Simulation summary

Experimentally, FeBiO3 (R3c) has a = 5.581, c = 13.876 Å (rhombohedral perovskite, powder, calcined at 800 C, multiphase sample, XRD Rietveld) and a density of 8.38 g/cm³ (bulk). r2SCAN gives rhombohedral FeBiO3 a lattice constant a of 5.574 Å, a lattice constant c of 13.84 Å, a density of 8.370 g/cm³, a mean distance to the nearest neighbour of 2.015 Å, a shortest distance from Fe to its first shell of neighbours of 1.947 Å and a longest distance from Fe to its first shell of neighbours of 2.121 Å.